Compound, Symmetry, Case, Functional, Remark, Result
isolated Nb(ads) at step B (triangular microfacet) of Al(111), -, -, r2SCAN+rVV10, "this method missed its lab check on metal adatoms; one such structure, met by chance", "E_ads relative to the isolated atom, incorporated or surface-restructured configuration -6.437 eV"
amorphous In-Zn-O with In:Zn = 1:5, -, "O atom (bonded to 4 Zn; 3.86 Å from the defect) at an O vacancy holding two H (charge +2; as one H on metal and a hydroxyl; the missing O was bonded to 4 Zn; nearest metals Zn at 1.7 Å, Zn at 2.0 Å, Zn at 2.2 Å, Zn at 2.6 Å and In at 3.1 Å)", DFT (r2SCAN), "such values missed their lab check; a learned potential made the glass; includes a lasting rearrangement of the glass; the sign means little, as η is near 1", oxygen-17 quadrupolar coupling C_Q -2.10 MHz; EFG asymmetry parameter η 0.95
monoclinic ZrO2, -, "substitutional Ge impurity at the Zr site adjacent to a substitutional Hf impurity at the Zr site, charge -1, spin 1/2, about C1 symmetry, nucleus: Zr with 7 O at 2.04 to 2.28 Å, 3.65 Å from the atom with the most spin", hybrid DFT (HSE06), this charge is never the stable one; the isotropic part is numerically unsure by about 3 MHz; the isotropic part lacks core polarization, zirconium-91 principal hyperfine coupling (smallest in magnitude) -5.35 MHz; ⁹¹Zr principal hyperfine coupling constant of intermediate magnitude -5.97 MHz; A(⁹¹Zr) principal value (largest in magnitude) -9.96 MHz
gas-phase abstraction Si(CH3)3(N(CH3)2) + O → Si(CH2)(CH3)2(N(CH3)2) + OH, -, -, ωB97X-D3(BJ), -, C–H interatomic distance for the bond that reacts in the first reactant 1.10 Å; Mayer bond order of the reacting C-H bond in the first reactant 0.92; net atomic charge on the first reactant's reaction-site C from Hirshfeld population analysis -0.24 e
ferroelectric LiTaO3, R3c, substitutional vanadium impurity at the Ta site, hybrid DFT (HSE06), the carriers may be the host's own; a charge may not be stable; a further charge may be stable; this method missed its lab check, q_max (stable charge states) 4 e
a-InGaZnO (In:Ga:Zn = 2:1:2), -, "O atom (of a hydroxyl; neighbours In at 2.07 Å (which has 6 O), In at 2.17 Å (5 O); H at 0.979 Å; 0.98 Å from the defect) at interstitial H (charge +1; as a hydroxyl; nearest metals In at 2.5 Å, In at 2.5 Å, In at 2.7 Å, Zn at 3.0 Å and In at 3.3 Å), convolved with a 1 eV broadening function, energies calibrated on the observed peak of ZnO", r2SCAN with a full core hole, not checked against measurements; a learned potential made the glass, oxygen K-edge photoabsorption cross section at peak 1 of 3 0.84 Mb; oxygen K-edge photoabsorption cross section at peak 2 of 3 1.05 Mb; peak absorption cross section σ_peak at the oxygen K edge (3rd peak out of 3) 1.11 Mb
reaction Zr(MeCp)2(CH3)* → Zr(MeCp)2* + CH3* on Al-terminated D023-ZrAl3(110), -, -, harmonic transition-state theory on rev-vdW-DF2, this method missed its lab check on barriers, "log10 of the forward rate coefficient in s⁻¹ at 200 °C 5.8; log10 of the forward rate coefficient in s⁻¹ at 300 °C 7.1; log10 of the forward rate coefficient in s⁻¹ at 400 °C 7.9; log10 of the reverse rate constant in s⁻¹ at 300 °C, per site at unit coverages 4.5"
OH-terminated bixbyite Y2O3(111) with a bridging OH density of 3.1 nm⁻², -, "C atom (in C2H3O2; bonded to 3 H and C) of reacted acetic acid (split into C2H3O2 (on Y) and H (on O)), surface concentration Γ = 0.52 nm⁻²", HSE06 ΔSCF on r2SCAN+rVV10 geometries, not checked against measurements; other products may be lower, C 1s XPS chemical shift referenced to the C atom bonded to C and 3 H in the free AcOH molecule -1.62 eV
reaction SiH3CH3* → CH3* + SiH3* on Co/Si-terminated CoSi(100) precovered with 6.8 CH3 per nm², -, periodic surface cell of 1.17 square nanometres, rev-vdW-DF2, "not checked against measurements; the layer rearranges into a higher form than its reference, and a lower one may exist", reaction energy for separately adsorbed reactants and products 0.50 eV
the gas-phase protolysis Al(CH3CH(CH3)O)(CH3)I + HI → Al(CH3CH(CH3)O)I2 + CH4, -, -, transition-state theory with Eckart tunneling on ωB97M-V//ωB97X-D3(BJ), this method missed its lab check on rates, log₁₀ of the second-order rate constant (cm³ molecule⁻¹ s⁻¹) in the infinite-pressure limit at 100 °C -19.2; log₁₀ of the second-order rate constant (cm³ molecule⁻¹ s⁻¹) in the infinite-pressure limit at 200 °C -18.2; log₁₀ of the second-order rate constant (cm³ molecule⁻¹ s⁻¹) in the infinite-pressure limit at 300 °C -17.4; log₁₀ of the second-order rate constant (cm³ molecule⁻¹ s⁻¹) in the infinite-pressure limit at 400 °C -16.9
amorphous In-Ga-O with In:Ga = 3:1, -, "O atom (bonded to 4 In; 3.35 Å from the defect) at interstitial H (charge +1; as a hydroxyl; nearest metals Ga at 2.5 Å, In at 2.5 Å, In at 2.6 Å, In at 2.6 Å and In at 3.1 Å)", DFT (r2SCAN), "not checked against measurements; a learned potential made the glass; without the cell's charged background, about 0.2 eV higher per unit of positive charge; with the core hole its sign may differ", initial-state contribution to the O 1s binding energy shift from the average over O atoms in the defect-free film 0.14 eV; initial-state oxygen 1s core-electron binding energy minus that of the same atom without the defect 0.01 eV
InAl3As4, P-43m, "interstitial Pd, an ordered alloy", hybrid DFT (HSE06), a lower state may be missing; a charge may not be stable; this method missed its lab check, q_max (stable charge states) 1 e; minimum stable charge state 0.00 e